Calculated properties

ωB97M-V//ωB97X-D3(BJ) gives the gas-phase dissociation SnMeEt⁻ → SnMe⁻ + C2H5 (remark: not checked against measurements) a dissociation energy at 0 K of 2.08 eV.